First-principles data

When the reaction Mo(CO)6 → Mo(CO)5* + CO on Si0.5Ge0.5(100), with OH on each dimer's Si and H on its Ge, on alternate sides of the row (1.22 nm² cell) is calculated with r²SCAN+rVV10 (remark: not checked against measurements; one random arrangement of the alloy), the final-state energy with products adsorbed, relative to reactants at infinite separation is 0.17 eV, the reaction energy including product desorption, relative to the separated reactants is 0.42 eV and the energy cost of desorbing the volatile by-product is 0.26 eV. We ran optB88-vdW//r²SCAN+rVV10 on the reaction [C8H18O3P]* + Mo(CO)6 → [C8H18O3P]Mo(CO)5* + CO at a full inhibitor layer of octylphosphonic acid (bound by OctPO3H2 + OH* → PC8H18O3* + H2O; 4.1 per nm²) on amorphous SiO2 with 4.1 OH per nm² (1.45 nm² cell) (remark: not checked against measurements; one patch of a glass that a learned potential made; the slab has a lower form) and found that its final-state energy with products adsorbed, relative to reactants at infinite separation is 2.51 eV and its reaction energy including product desorption, relative to the separated reactants is 2.23 eV. When the reaction Ge-H* + B2H6 → Ge-B2H5* + H2 on Ge(100)-(2×1), with one H on each dimer atom (1.28 nm² cell) is calculated with optB88-vdW//r²SCAN+rVV10 (remark: not checked against measurements; other bonds change too), the final-state energy with products adsorbed, relative to reactants at infinite separation is -0.22 eV, the reaction energy including product desorption, relative to the separated reactants is -0.15 eV and the energy cost of desorbing the volatile by-product is 0.07 eV. When the reaction [C4H9O3P]H* + MoF6 → [C4H9O3P]MoF5* + HF at a full inhibitor layer of butylphosphonic acid (bound by BuPO3H2 → PC4H10O3* + ½ H2; 5.9 per nm²), less one molecule per cell, on bare Mo(110) surface (1.54 nm² cell) is calculated with optB88-vdW//r²SCAN+rVV10 (remark: not checked against measurements; the reference layer relaxed to a lower form), the reaction energy including product desorption, relative to the separated reactants is -0.67 eV. We ran ωB97M-V//r²SCAN+rVV10 on the reaction C5H13O2Si* + H2 → C5H14O2Si + H* at a full inhibitor layer of trimethoxy(propyl)silane (bound by Si(nPr)(OMe)3 + H* → SiC5H13O2* + CH4O; 2.0 per nm²) on amorphous WO₃ with 4.1 OH/nm² (model of the native oxide on W) (1.46 nm² cell) (remark: r2SCAN+rVV10 missed its lab check on layers' densities and losses; one patch of a glass that a learned potential made) and found that its final-state energy with products adsorbed, relative to reactants at infinite separation is 1.19 eV, its reaction energy including product desorption, relative to the separated reactants is 2.17 eV and its energy cost of desorbing the volatile by-product is 0.98 eV. We ran ωB97M-V//r²SCAN+rVV10 on the reaction Cl* + HfCp(NMe2)3 → NMe2* + Hf(C5H5)Cl(NMe2)2 (HfCp(NMe2)3 = (cyclopentadienyl)tris(dimethylamido)hafnium) on (0001) face of beta-Si₃N₄ with a mixed termination of 6.0 Cl and 6.0 NH per square nanometre (1.50 nm² cell) (remark: not checked against measurements) and found that its final-state energy with products adsorbed, relative to reactants at infinite separation is -1.46 eV, its reaction energy including product desorption, relative to the separated reactants is -0.92 eV and its energy cost of desorbing the volatile by-product is 0.54 eV. We ran optB88-vdW//r²SCAN+rVV10 on the reaction Ru(chd)(CO)3 → Ru(chd)(CO)2* + CO* (Ru(chd)(CO)3 = tricarbonyl(1,3-cyclohexadiene)ruthenium) at a full inhibitor layer of acetic acid (bound by AcOH → C2H3O2* + ½ H2; 6.7 per nm²), less one molecule per cell, on bare Cu(111) surface (1.48 nm² cell) (remark: not checked against measurements) and found that its final-state energy with products adsorbed, relative to reactants at infinite separation is 0.24 eV. When the reaction Hf(MeCp)2Me(OMe) → C14H19HfO* + H* (by C-H scission; Hf(MeCp)2Me(OMe) = methoxo(methyl)bis(methylcyclopentadienyl)hafnium) on bare Ru(0001) (1.01 nm² cell) is calculated with optB88-vdW//r²SCAN+rVV10 (remark: not checked against measurements; other bonds change too), the final-state energy with products adsorbed, relative to reactants at infinite separation is -2.44 eV. When the reaction Hf(NMe2)4 → C8H23HfN4* + H* (by C-H scission; Hf(NMe2)4 = tetrakis(dimethylamido)hafnium) at a full inhibitor layer of ethanol (bound by EtOH → C2H5O* + H*; 5.1 per nm²), less one molecule per cell, on bare C54-phase TiSi₂(001) (1.57 nm² cell) is calculated with optB88-vdW//r²SCAN+rVV10 (remark: not checked against measurements; a product has no bond to the surface, and might desorb; the inhibitors move aside, over an unknown barrier; the slab has a lower form), the final-state energy with products adsorbed, relative to reactants at infinite separation is 0.80 eV. We ran ωB97M-V//r²SCAN+rVV10 on the reaction Hf(NMe2)4 → HfC8H24N4(H)* (in which the surface's O-H bond parts, with what it took from the surface in brackets; Hf(NMe2)4 = tetrakis(dimethylamido)hafnium) at a full inhibitor layer of p-toluidine (bound by toluidine + OH* → C7H8N* + H2O; 4.2 per nm²) on amorphous HfO2 with 6.7 OH per nm² (1.19 nm² cell) (remark: not checked against measurements; a product has no bond to the surface, and might desorb; one patch of a glass that a learned potential made; other bonds change too) and found that its final-state energy with products adsorbed, relative to reactants at infinite separation is 0.69 eV. We ran r²SCAN+rVV10 on the reaction O-H* + HfCl4 → O-HfCl3* + HCl at a full inhibitor layer of butylphosphonic acid (bound by BuPO3H2 → PC4H10O3* + H*; 2.8 per nm²) on wurtzite CoO(0001) with 5.7 bridging OH per nm² (a model of cobalt's native oxide) (1.40 nm² cell) (remark: not checked against measurements; other bonds change too) and found that its final-state energy with products adsorbed, relative to reactants at infinite separation is -1.52 eV and its reaction energy including product desorption, relative to the separated reactants is -1.17 eV. We ran rev-vdW-DF2//r²SCAN+rVV10 on the reaction F* + Hf(NMe2)4 → NMe2* + HfF(NMe2)3 (Hf(NMe2)4 = tetrakis(dimethylamido)hafnium) on TiN(111), with a full layer of F in the places of the next N (0.93 nm² cell) (remark: not checked against measurements; the gaseous product is hardly bound there; the product isn't quite the equation's) and found that its final-state energy with products adsorbed, relative to reactants at infinite separation is 1.10 eV.